Q: What does r2SCAN+rVV10 give for RP-phase Ba3Hf2O7 ((001) film at -2% biaxial strain, space group Ccce) (remark: not checked against measurements; its symmetry isn't settled)?
A: The E(strained) − E(stress-free) is 161.5 meV per formula unit and the average in-plane normal stress (positive in tension) is -7.1 GPa.

Task: estimate the LDA result for perovskite NaTaO3 ((110) film at 0% biaxial strain, space group P-1) (remark: not checked against measurements).
Answer: E(strained) − E(stress-free) 1.5 meV per formula unit and average in-plane normal stress (positive in tension) 0.0 GPa